Simulation summary

monoclinic Cs3CuSiTe4 (Cm)
functional: r2SCAN
D_calc: 4.30 g/cm³
energy relative to the most stable decomposition products: 28 meV/atom
atomisation energy per atom: 2.99 eV/atom

Ni4B3 (Pnma)
functional: r2SCAN
D_calc: 7.72 g/cm³
energy relative to the most stable decomposition products: -19 meV/atom
atomisation energy per atom: 5.59 eV/atom
electronic DOS g(E_F): 0.39 per eV per atom
observed: density 7.55 g/cm³ (o-Ni4B3, orthorhombic)

orthorhombic Ho2NiGe6 (Amm2)
functional: r2SCAN
D_calc: 8.08 g/cm³
energy relative to the most stable decomposition products: 20 meV/atom
electronic DOS g(E_F): 0.21 per eV per atom

tetragonal Li10Ca9La6Mg4Au16Te15 (P4/mmm)
functional: r2SCAN
D_calc: 7.21 g/cm³
energy relative to the most stable decomposition products: 54 meV/atom
atomisation energy per atom: 3.77 eV/atom
electronic DOS g(E_F): 0.22 per eV per atom

cubic WBe2 (Fd-3m)
functional: r2SCAN
D_calc: 10.77 g/cm³
energy relative to the most stable decomposition products: -101 meV/atom
atomisation energy per atom: 5.51 eV/atom
electronic DOS g(E_F): 0.10 per eV per atom
observed: WBe2 (P63/mmc): density 10.744 g/cm³ (X-ray density)

orthorhombic CaNpO4 (calcium neptunate) (Cmmm)
functional: r²SCAN+U
D_calc: 6.48 g/cm³
energy relative to the most stable decomposition products: 25 meV/atom

orthorhombic NbMo2C2 (Cmcm)
functional: PBEsol
D_calc: 8.93 g/cm³
energy relative to the most stable decomposition products: 156 meV/atom
electronic DOS g(E_F): 0.50 per eV per atom

trigonal MgZrTe2IBr (P3m1)
functional: r²SCAN+rVV10
D_calc: 5.14 g/cm³
energy relative to the most stable decomposition products: 20 meV/atom
atomisation energy per atom: 3.86 eV/atom
electronic DOS g(E_F): 0.10 per eV per atom